We ran rev-vdW-DF2 on the band of the antisymmetric C-H stretch of CH2 bonded to two C (one mode per cell) at the reacting site after the step O-H* + Ru(EtCp)(dmpd) → O-Ru(EtCp)* + Hdmpd (dmpd = 2,4-dimethylpentadienyl) on hydroxylated α-cristobalite SiO2(101) (single silanols, 4.9 OH/nm²) (slab model with a cell area of 1.6 nm²) (remark: such values missed their lab check in r2SCAN+rVV10; the product may have lower forms) and found that its ω_harm is 2939 cm^-1.
When the H interstitial in HfO2 (hafnium(IV) oxide) (space group Pca21) (charge -1, C1 symmetry, local vibrational mode: the 3rd highest of 3) is calculated with RPBE at r²SCAN's lattice, the vibrational wavenumber in the harmonic approximation using a cell with 96 sites and a single k point is 1085 cm^-1.
We ran rev-vdW-DF2 on the band of the antisymmetric N-H stretch of NH2 bonded to Ge (one mode per cell) at the reacting site after the step NH3(g) → NH2* + H* (at the two atoms of one dimer (bare Ge and bare Ge)) on Si(001)-2×1 with all other surface sites capped by H (slab model with a cell area of 2.4 nm²) (remark: the product may have lower forms) and found that its ω_harm is 3463 cm^-1.
We ran RPBE at r²SCAN's lattice on a pair made of the F interstitial and the O interstitial in zinc blende Si0.5Ge0.5 (an ordered alloy, charge -1, Cs symmetry, local vibrational mode: the 3rd highest of 7 found about its light atoms, mainly a stretch of Si-F) (remark: the defect has a further local mode, which wasn't calculated) and found that its vibrational wavenumber in the harmonic approximation using a cell with 64 sites and a single k point is 422 cm^-1.
We ran r²SCAN+rVV10 on the band of the twist of NH2 bonded to two Si (mixed with the Mo-N stretch of N bonded to Mo and Si; Si-N stretch of N bonded to Mo and Si; the lower in wavenumber of 2 such; one mode per cell) at the reacting site after the step N-H* + MoF6 → N-MoF5* + HF on (0001) face of beta-Si3N4 carrying 6.0 NH2 sites and 6.0 NH sites per nm² (slab model with a cell area of 1.5 nm²) (remark: such values missed their lab check in r2SCAN+rVV10; the product may have lower forms) and found that its ω_harm is 1105 cm^-1.